optB86b-vdW run on NbTaC in P31m, no. 157 finished: cell volume per atom = 14.0 A^3/atom